[r2SCAN+rVV10] β-Si3N4(0001) surface bearing 6.0 OH and 6.0 NH per nm², with adsorbed PH3, coverage 0.67 per nm², intact (remark: the surface is metastable, as it has a lower form): closest nonbonded contact between adsorbate P and surface O = 3.18 Å, largest Δd(P-H) on adsorption = -0.002 Å